First-principles data

Cr3Si-type Nb$_{3}$Sb, (001) in-plane biaxial strain of +0.8%; DFT-PBEsol; density: 9.175 g/cm³; mean distance to the nearest neighbour: 2.696 Å; shortest distance from Nb to its first shell of neighbours: 2.603 Å; longest distance from Nb to its first shell of neighbours: 3.226 Å; strain normal to the (001) plane: -0.549 % [lab value: unstrained Nb3Sb (β-W, Pm-3n): density = 8.83 g/cm³]
HfTiS$_{2}$Se$_{2}$, two-dimensional (2D) nanosheet, both in-plane lattice constants changed by +2%; MS2; ionization potential: 5.76 eV
rutile stannic oxide (P4$_{2}$/mnm), +1.5% [100]/[001] shear strain; rigid-ion Morse (force field); energy relative to the unstrained cell: 1.054 meV/atom; shear stress: 1.881 GPa
Sr$_{2}$NbPbO$_{6}$ (P4/mmm); DFT-PBE; volume: 15.4 Å³ per atom
Zr$_{2}$WHfSe$_{8}$, two-dimensional (2D) nanosheet; DFT (LDA); work function: 5.33 eV
lithium bromide (LiBr), two-dimensional (2D) nanosheet, both in-plane lattice constants changed by +1.6%; DFT-PBEsol (remark: without LO-TO splitting); highest zone-center phonon frequency: 328 cm⁻¹
Na$_{2}$ScCoF$_{7}$ (C2/m); PBE+U; lattice constant a: 10.68 Å; lattice constant b: 10.72 Å; lattice constant c: 7.457 Å; β of the conventional cell: 134.0 °
Ni$_{2}$CuAl$_{3}$ (Pm); DFT-PBEsol; density of states within about 0.2 eV of the Fermi level: 0.420 states/eV per atom
Ge4SSe3 (Pm); r²SCAN+rVV10; formation energy: -0.23 eV per atom
Ti$_{3}$NbSi$_{2}$Ge$_{2}$ (Pmmm), at p = 16 GPa; r²SCAN+rVV10; volume: 14.1 Å³ per atom
Mg$_{2}$Cd$_{2}$SeTe$_{3}$ (R3m); DFT-PBE; lattice constant a: 4.570 Å; lattice constant c: 44.56 Å; density: 4.545 g/cm³; mean distance to the nearest neighbour: 2.749 Å
RbBi2 (Fd-3m), on the lattice of CsBi2; DFT (LDA) (remark: doubtful); density of states within about 0.2 eV of the Fermi level: 0.657 states/eV per atom